| Crystal | Space group | System | Theory | Result |
|---|---|---|---|---|
| TaMo2Se2Te4 | P3m1 | neutral Mo-on-Ta antisite, 36-atom cell | SCAN+rVV10 | near-Fermi-level density of states (DOS, window half-width ≈ 0.4 eV) 0.492 states/eV per atom |
| Pd2Al | Pnma | (100) surface, 8.1 Å film | WC | workfunction 4.23 eV |
| Au1 P1 Sr1 | I$\bar{4}$m2 | - | DFT (PBEsol) | cell volume per atom 22.6 Å^3/atom |
| Li2 Mn1 S4 Sc1 | P2/m | Cd at the Sc position (Cd$_{Sc}$), 1/4 substitution | r2SCAN+rVV10 | near-Fermi-level density of states (DOS, window half-width ≈ 0.4 eV) 0.189 states/eV per atom; spin polarisation in the vicinity of the Fermi level 96.56 %; net spin magnetisation per cell 15 μ_B; largest atomic spin magnetic moment 3.775 μ_B |